With DFT (PBEsol), we obtain for the (010) surface of CsBC2F8 [P21/m] (3.8 Å film) a calculated lowest direct band-gap energy E_dir of 5.799 eV.